Calculated properties

| Formula | Space group | Theory | CBM effective mass [m_0] |
|---|---|---|---|
| CsOsTeO$_6$ | Imma | r2SCAN | 1.20 |
| CsRbTc$_2$O$_8$ | R$\bar{3}$m | r2SCAN | 5.90 |
| Ra$_3$SrSe$_4$ | Cmmm | r²SCAN+rVV10 | 0.46 |
| ZnMnGa4S8 | C2 | r2SCAN | 0.38 |
| Pa2O5H2 | Cmmm | r2SCAN | 3.80 |
| MgSiF$_6$·6H$_2$O | P2$_1$/c | r²SCAN+rVV10 | 0.58 |
| C10H13ClN4O | Cc | r²SCAN+rVV10 | 11.00 |
| W$_3$MoTe$_6$Se$_2$ | P3m1 | r²SCAN+rVV10 | 0.46 |
| K$_6$SBr$_2$Cl$_2$ | C2/m | r²SCAN+rVV10 | 0.58 |
| C$_2$H$_3$InO$_5$ | I$\bar{4}$2d | r²SCAN+rVV10 | 3.60 |
| monoclinic K$_5$RbI$_6$ | C2/m | r²SCAN+rVV10 | 0.34 |
| Lu(HSeO3)(SeO3)·2H2O | P212121 | r²SCAN+rVV10 | 6.40 |
| CaMgNp$_2$O$_8$ | Cmmm | r2SCAN | 5.20 |
| K2Mo2O5(C2O4)2·2H2O | P21/c | r²SCAN+U+rVV10 | 24.00 |
| MgZn$_3$W$_4$O$_{16}$ | P2 | r2SCAN | 1.80 |
| Rb2LiAlSb2 | Ibam | r²SCAN+rVV10 | 0.72 |
| C10H11N3O3 | Cc | r²SCAN+rVV10 | 2.50 |
| KPbInF$_6$ | Imma | r2SCAN | 1.10 |
| PbGe(PO$_4$)$_2$ | C2/m | r2SCAN | 0.61 |
| CsRbTlBr$_3$ | P2$_1$/m | r²SCAN+rVV10 | 1.90 |
| NbZnO3F | No. 12 | r2SCAN | 3.00 |
| Nd(HCO$_2$)$_3$ | R3m | r2SCAN | 1.40 |
| C$_{10}$H$_{14}$Cl$_2$F$_5$N$_3$Ti | C2/c | r²SCAN+rVV10 | 8.40 |
| CaGa$_4$S$_7$ | Pmn2$_1$ | r2SCAN | 0.49 |
| tetragonal SrMoO$_4$ | - | r2SCAN | 2.80 |
| K-phase YSiO2N | C2/c | r2SCAN | 0.56 |
| C$_{11}$H$_{13}$Cl$_2$N$_3$OPt | P$\bar{1}$ | r²SCAN+rVV10 | 6.20 |
| LiY(CO$_3$)$_2$ | C2/c | r2SCAN | 2.00 |
| Tl$_3$Nd$_2$NpS$_6$ | C2/m | r²SCAN+rVV10 | 1.00 |
| Na$_2$In$_2$B$_2$P$_4$O$_{16}$(OH)$_2$ | P2$_1$/c | r2SCAN | 0.60 |
| BaSr$_2$Al$_2$P$_4$ | C2/m | r²SCAN+rVV10 | 0.39 |
| BaBiS$_3$ | P2$_1$2$_1$2$_1$ | r²SCAN+rVV10 | 1.50 |